{"formula": "wurtzite GaN", "case": "substitutional Fe impurity at the Ga site neighboring a substitutional Zn impurity at the Ga site, charge -1, spin 5/2, about Cs symmetry, nucleus: Ga with 4 N at 1.94 to 1.95 Å, 3.19 Å from the atom with the most spin", "xc": "HSE06", "remark": "the isotropic part lacks core polarization", "⁶⁹Ga isotropic hyperfine coupling [MHz]": 6.06, "b(⁶⁹Ga) (axial hf term, A∥ = a + 2b) [MHz]": 0.89}
{"formula": "beta-Ga2O3", "sg": "C2/m", "case": "substitutional Al impurity at the Ga site neighboring a substitutional Mg impurity at the Ga site, charge +1, spin 1, on the Ga site with 6 O at a mean 2.00 Å and the Ga site with 6 O at a mean 2.00 Å, about C1 symmetry, nucleus: Ga with 4 O at 1.81 to 1.92 Å, 1.92 Å from the atom with the most spin", "xc": "DD-PBE0 on HSE06 geometries", "remark": "the isotropic part lacks core polarization", "⁶⁹Ga isotropic hyperfine coupling [MHz]": -38.5, "b(⁶⁹Ga) (axial hf term, A∥ = a + 2b) [MHz]": 1.08}